Compound & Case & Functional & Remark & Nuclear quadrupole coupling constant C_Q of ¹⁷O [MHz] & Asymmetry parameter of the nuclear quadrupole interaction \\
\hline
amorphous InGaZnO4 of low density (5.24 g/cm³) & O atom (bonded to 3 In and 1 Zn; to 2 In and 1 Zn without the defect; 2.79 Å from the defect) at interstitial H (charge -1; as H on metal; nearest metals In at 1.8 Å, In at 2.8 Å, Ga at 3.0 Å, Zn at 3.2 Å and In at 3.3 Å) & DFT (r2SCAN) & such values missed their lab check; a learned potential made the glass; usually not the lowest form at this charge; includes a lasting rearrangement of the glass & 4.11 & 0.04 \\